Formula & Symmetry & Case & Method & Remark & Substitution energy [eV] \\
\hline
orthorhombic LaRu2AlO6 & Pmn2_1, orthorhombic & Hf incorporated on the La sublattice (HfLa), sublattice concentration 1/4 & r²SCAN & - & -0.73 \\
monoclinic ordered W0.5Mo4.5Ge3 & C2, monoclinic & Pb incorporated on the Mo sublattice (PbMo) (6-fold site), sublattice concentration 1/18 & r²SCAN+rVV10+SOC & doubtful: it includes the strain energy of another functional's geometry & 4.50 \\
trigonal MgScGa & P31m, trigonal & Sn incorporated on the Ga sublattice (SnGa) (next to 6 Mg and 3 Sc), sublattice concentration 1/9 & r²SCAN+SOC & - & 0.37 \\
Hf3Co2Cu & P4/mmm & Fe substituting for Cu, 1 in 4 & BEEF-vdW & doubtful: it includes the strain energy of another functional's geometry & -0.64 \\
3R-CuAlO2 & - & Se incorporated on the Al sublattice (SeAl), sublattice concentration 1/7 & AM05 & doubtful: it includes the strain energy of another functional's geometry & 9.48 \\
InSb-I & - & Ge incorporated on the In sublattice (GeIn), sublattice concentration 1/16 & WC & doubtful: it includes the strain energy of another functional's geometry & 0.73 \\
γ-TiAl & P4/mmm & Si substituting for Ti, 1 in 16 & r²SCAN & - & 0.30 \\
hexagonal BaPd3Ga2 & P6/mmm, hexagonal & Cd incorporated on the Ga sublattice (CdGa), sublattice concentration 1/12 & vdW-DF2 & doubtful: it includes the strain energy of another functional's geometry & 0.09 \\